- MoNb5HfN7 [I4mm]: r2SCAN formation energy -1.20 eV/atom
- CdBa2B2O6 [R-3m]: HSE06 (remark: doubtful: it includes the strain energy of another functional's geometry) formation energy -2.57 eV/atom
- Cd4AuAgZr2 [Amm2]: MACE-MPA-0 (machine-learned potential) formation energy -0.16 eV/atom
- SnCd2MgS4 [Imm2]: rev-vdW-DF2 formation energy -0.52 eV/atom
- KVN2 [Fd-3m]: LDA formation energy -0.95 eV/atom
- W2TiMoSe8 [Pmm2]: rev-vdW-DF2 formation energy -0.70 eV/atom
- Ti5Co6Nb [Cmmm]: r2SCAN formation energy -0.37 eV/atom
- MgPb3O [Pm-3m]: HSE06 formation energy -0.19 eV/atom
- Ba2CuPd3Zn4 [C222]: LDA (remark: doubtful: it includes the strain energy of another functional's geometry) formation energy -0.33 eV/atom
- Ga2AsBi [I-42d]: PBEsol formation energy -0.10 eV/atom
- AlGaCu2S4 [I-4]: r2SCAN formation energy -0.85 eV/atom
- VCr3Cu2S8 [R-3m]: PBEsol formation energy -0.71 eV/atom
- Ni3Sb [Pm-3m]: PBEsol formation energy -0.18 eV/atom; vs experimental value: Ni3Sb (δ, Pmmn): formation enthalpy = -75.3 kJ/mol
- InBaP [P6_3/mmc]: optPBE-vdW formation energy -0.57 eV/atom
- Zr2InN [R3m]: r2SCAN formation energy -1.23 eV/atom
- AgLiKAs [R3m]: PBEsol formation energy -0.38 eV/atom